First-principles data

polar Pca2_1 HfO2(001) slab between the O faces of two IrO2(100) electrodes shorted together, 8 cation planes thick, rutile IrO2 strained to fit the film, abrupt single-domain model, polarization counted from cubic fluorite, at the interface that the polarization points toward
functional: r2SCAN+rVV10
remark: not checked against measurements; the electrode is strained by up to 5.1%; the film became distorted at an interface; the film reconstructed here
interfacial O–Ir contact density (O in the film, Ir in the electrode): 7.6 per nm²
shortest distance from a film oxygen atom to an electrode iridium atom: 1.90 Å
average O(film)–Ir(electrode) bond length: 2.02 Å
interfacial Hf–O contact density (Hf in the film, O in the electrode): 11.5 per nm²
shortest distance from a film hafnium atom to an electrode oxygen atom: 2.03 Å
average Hf(film)–O(electrode) bond length: 2.17 Å